DFT results

We ran SevenNet-l3i5 (machine-learned potential) on Ba2GeS3 (C2/c) and found that its volume is 30.0 Å³/atom. We ran PET-OMat-S (machine-learned potential) on GdHfN2 (R-3m) and found that its volume is 13.2 Å³/atom. When PtNi2Al3 (P4/mmm) is calculated with PET-OMat-S (machine-learned potential), the volume is 12.9 Å³/atom. We ran GAM on ordered Hg0.6Zn0.4Se (R3m) and found that its volume is 29.6 Å³/atom. We ran SevenNet-l3i5 (machine-learned potential) on NiWSe4 (P2/c) (-1.5% axial strain in the [100] direction) and found that its volume is 19.2 Å³/atom. We ran HSE on Ag2ZnSiS4 (I-4) ((001)-plane biaxial strain: -1.5%) and found that its volume is 20.8 Å³/atom. When Sr2MgH6 (P-3m1) (+1% axial strain in the [11-20] direction) is calculated with GGA-PBEsol, the volume is 11.8 Å³/atom. When Nb3Mo2CrC2N4 (Cm) is calculated with GGA-PBEsol, the volume is 10.1 Å³/atom.